DFT results

Task: estimate the MACE-MPA-0 (machine-learned potential) result for ZrPt₇ (space group Fm3̄m) (-3% uniaxial strain along [111]).
Answer: energy relative to the unstrained cell 11.15 meV/atom and uniaxial stress, positive in tension -7.341 GPa

Q: What does PET-MAD-S 1.6 (machine-learned potential) give for orthorhombic perovskite BiInO₃ (space group Pna2₁) (+1.5% biaxial strain in the (100) plane)?
A: The energy relative to the unstrained cell is 2.521 meV/atom and the mean in-plane stress, positive in tension is 1.860 GPa.

Q: What does Stillinger-Weber (force field) give for Cd₃Zn₃Se₅Te (space group P3m1) (+1.6% biaxial strain in the (0001) plane)?
A: The energy relative to the unstrained cell is 4.968 meV/atom and the mean in-plane stress, positive in tension is 1.875 GPa.

Q: What does PET-MAD-S 1.6 (machine-learned potential) give for LaAuZn2Si (space group Imm2) (+2.4% uniaxial strain along [100])?
A: The energy relative to the unstrained cell is 2.993 meV/atom and the uniaxial stress, positive in tension is 2.119 GPa.

Task: estimate the r2SCAN+rVV10 result for Zr₄N₂O₅ (space group I4cm) (-1% biaxial strain in the (110) plane).
Answer: energy relative to the unstrained cell 3.093 meV/atom and mean in-plane stress, positive in tension -4.228 GPa

Task: estimate the PBEsol result for Sc5Pt4Li (space group P4/mmm) (-0.8% biaxial strain in the (001) plane) (remark: doubtful).
Answer: energy relative to the unstrained cell 1.832 meV/atom

Q: What does CHGNet 0.3.0 (machine-learned potential) give for TiO₂(B) (space group C2/m) (+0.5% uniaxial strain along [100])?
A: The energy relative to the unstrained cell is 0.156 meV/atom and the uniaxial stress, positive in tension is 0.795 GPa.

Task: estimate the EAM (force field) result for TiMoCo₆ (space group P6̄m2) (-2% biaxial strain in the (0001) plane).
Answer: energy relative to the unstrained cell 10.05 meV/atom and mean in-plane stress, positive in tension -6.829 GPa

Q: What does PET-OMat-S+D3(BJ) (machine-learned potential) give for C5FeO5 (space group C2/c) (+2% biaxial strain in the (001) plane, other dimensions held)?
A: The energy relative to the unstrained cell is 0.622 meV/atom and the mean in-plane stress, positive in tension is 0.300 GPa.

Q: What does MACE-MPA-0+D3(BJ) (machine-learned potential) give for VTe (space group Cmcm) (-2% biaxial strain in the (001) plane)?
A: The energy relative to the unstrained cell is 4.843 meV/atom and the mean in-plane stress, positive in tension is -1.745 GPa.

Task: estimate the PET-MAD-S 1.6 (machine-learned potential) result for Ag2ZnSiSe2Te2 (space group C2) (+1% uniaxial strain along [100]).
Answer: energy relative to the unstrained cell 0.368 meV/atom and uniaxial stress, positive in tension 0.443 GPa

Q: What does SevenNet-0 (machine-learned potential) give for SiGe₃N₄O₂ (space group P1) (+3% biaxial strain in the (001) plane)?
A: The energy relative to the unstrained cell is 14.98 meV/atom and the mean in-plane stress, positive in tension is 5.779 GPa.

Task: estimate the PBEsol result for Pb₅SnS₃Te₃ (space group P3m1) (+1.2% uniaxial strain along [0001]).
Answer: energy relative to the unstrained cell 0.533 meV/atom and uniaxial stress, positive in tension 0.542 GPa

Q: What does SevenNet-0 (machine-learned potential) give for Sn₄S₃Te (space group Amm2) (+1.6% biaxial strain in the (100) plane)?
A: The energy relative to the unstrained cell is 2.389 meV/atom and the mean in-plane stress, positive in tension is 0.831 GPa.

Q: What does PET-OMat-S (machine-learned potential) give for CrCo2Ge (space group P4/mmm) (-0.8% biaxial strain in the (110) plane)?
A: The energy relative to the unstrained cell is 1.082 meV/atom and the mean in-plane stress, positive in tension is -1.758 GPa.

Task: estimate the PET-OMat-S (machine-learned potential) result for Cu4Ge2TeSSe4 (space group Cm) (-2% biaxial strain in the (010) plane).
Answer: energy relative to the unstrained cell 5.771 meV/atom and mean in-plane stress, positive in tension -2.045 GPa